DFT results

crystal & symmetry & system & method & remark & result & observed \\
\hline
GaP with 1.2×10¹⁶ cm⁻³ Mg at +0.43% strain & - & - & effective-mass theory with HSE06 parameters and dopant level & the next with an even envelope & separation from the next energy level 24.8 meV & - \\
Na3BiS4 & P63/mmc & - & HSE & - & calculated bandgap energy 1.13 eV & - \\
RbInO$_{2}$ & R$\bar{3}$m, no. 166 & - & r²SCAN & - & ionisation energy of a hydrogen-like donor 49.00 meV; a$_{B}$* of a hydrogen-like donor 14.0 Å; static relative permittivity ε$_{r}$ screening a point charge 10.5 & - \\
CsV3SnSb4 & P6/mmm & - & r2SCAN+rVV10 & - & formation energy from the elements -0.34 eV/atom & - \\
BeW$_{2}$S$_{7}$ & C2, no. 5 & - & r2SCAN+rVV10 & - & volume per atom 27.2 Å3/atom & - \\
WReSiB & Cmcm, no. 63 & pair: Re W & PET-MAD, in a cluster expansion on structures that the potential relaxed and DFT didn't & - & order–disorder T$_{c}$ (MLIP cluster expansion) 2790 K; fraction of antisite defects at 1000 K (ML potential cluster expansion) 2.2 %; ordering energy ΔE$_{ord}$ (CE trained on ML potential energies) 82 meV per atom & - \\
CsBa2Br3Cl2 & P21/c & - & r2SCAN+rVV10 & - & ρ 4.30 g cm⁻³; energy above the lowest-energy combination of other phases 37 meV per atom; cohesive energy per atom 4.14 eV/atom & - \\
Tl3ICl2 & P4/mmm & - & r2SCAN+rVV10 & - & ρ 7.41 g cm⁻³; energy above the lowest-energy combination of other phases 20 meV per atom; cohesive energy per atom 2.89 eV/atom & - \\
TiMoN$_{2}$ & P6$_{3}$/mmc, no. 194 & (10$\bar{1}$2) face & r²SCAN & - & vacuum work function 4.18 eV & - \\
Ba$_{2}$ClF$_{3}$ & P$\bar{3}$m1, no. 164 & - & r²SCAN & - & formation energy from the elements -3.87 eV/atom & - \\
Sr$_{3}$AsN & Pnma, no. 62 & - & r2SCAN+rVV10 & - & formation energy from the elements -1.14 eV/atom & - \\
Cl|Si1Ge1|H at +2.5% strain with 8×10¹² holes per cm² & - & - & VASP (PBE, rigid bands) & - & Stark contribution to the band-gap shift -16 meV & - \\
Sr$_{2}$MnFeO$_{6}$ & R3m, no. 160 & - & r2SCAN+U & - & formation energy from the elements -2.38 eV/atom & - \\
LaY & P6$_{3}$/mmc, no. 194 & (10$\bar{1}$0) face & GGA-PBE & - & γ$_{surf}$ 0.85 J m-2 & - \\
ThCoH$_{4}$ & P2$_{1}$/m, no. 11 & - & r2SCAN+rVV10 & - & volume per atom 9.2 Å3/atom & - \\
rock-salt barium monosulfide & - & gap: HSE06, wavelength: 589, thickness: 500 & r²SCAN & - & calculated E$_{P}$ at the smallest direct gap 2.25 eV & - \\
Th$_{2}$N$_{2}$ICl & P4mm, no. 99 & - & r2SCAN+rVV10 & - & volume per atom 22.4 Å3/atom & - \\
KAg$_{3}$S$_{2}$ & C2/m, no. 12 & - & r²SCAN & - & calculated bandgap energy 0.53 eV & - \\
Sc$_{3}$RuOs$_{2}$P$_{3}$ & Amm2, no. 38 & (102) face & RPBE & - & activation barrier E$_{a}$ for dissociating gaseous N$_{2}$ on the surface, calculated with the RPBE functional 0.86 eV; activation barrier E$_{a}$ for N$_{2}$(ads) dissociation calculated with the RPBE functional 1.15 eV; RPBE energy of the N$_{2}$ dissociation transition state relative to the gas-phase molecule and clean surface 0.86 eV; RPBE molecular adsorption energy of N$_{2}$ -0.29 eV; RPBE energy of N$_{2}$ fragments coadsorbed on neighboring sites 0.28 eV & - \\
Br|Ge1Si1|CN at −0.37% strain with 24×10¹² electrons per cm² & - & - & r²SCAN & - & Stark contribution to the band-gap shift 70 meV; gate voltage V$_{g}$ 1.63 V; capacitive equivalent oxide thickness (CET) 1.42 nm & - \\
BaAcPd$_{2}$P$_{2}$ & P2$_{1}$, no. 4 & - & r²SCAN & - & total magnetic moment per atom 0.00 μB/atom & - \\
ZnTe:As (N_As = 10^19.95 cm⁻³, T$_{growth}$ = 1000 °C, anion share = 0.15) & - & - & our DFT code (r2SCAN) & - & common logarithm of the number of holes per cubic centimeter 19.95; E$_{A}$ − E$_{V}$ 0.0447 eV; log₁₀(compensating charge density/cm⁻³) 15.87; supersaturation Δμ -0.339 eV & - \\
lead(II) selenite & P2$_{1}$/m, no. 11 & - & vdW-DF3-opt2 & - & total magnetic moment per atom 0.00 μB/atom & - \\
RhTaO$_{4}$ & I4$_{1}$md, no. 109 & - & r2SCAN+rVV10 & - & shear modulus μ 90 GPa; Young's modulus 241 GPa & - \\
CaNi & Pm$\bar{3}$m, no. 221 & - & r²SCAN & - & ρ 4.14 g cm⁻³; cohesive energy per atom 3.25 eV/atom; D(E$_{F}$) 0.366 per eV per atom & - \\
Heusler Rh$_{2}$MnGe & - & - & r²SCAN & - & calculated bandgap energy 0.00 eV & - \\
lithium metaborate & I$\bar{4}$2d, no. 122 & - & r2SCAN+rVV10 & - & formation energy from the elements -2.60 eV/atom & LiBO2 (P21/c): formation enthalpy -1032.2 kJ/mol (298.15 K) \\
Y$_{2}$Ge$_{3}$Cl$_{12}$ & P$\bar{3}$, no. 147 & (0001) face & r2SCAN+D4 & - & γ$_{surf}$ 0.09 J m-2 & - \\
Th$_{2}$InGe$_{2}$ & P4/mbm, no. 127 & - & r²SCAN & - & total magnetic moment per atom 0.00 μB/atom & - \\
Ba$_{3}$Pd$_{2}$Ag$_{2}$ & Immm, no. 71 & (001) face & r²SCAN & - & vacuum work function 2.07 eV & - \\
SrLaAl$_{4}$ & Imm2, no. 44 & - & r²SCAN & - & volume per atom 24.6 Å3/atom & - \\
LuPdPb & F$\bar{4}$3m, no. 216 & (100) face & r2SCAN+rVV10 & - & vacuum work function 4.17 eV & - \\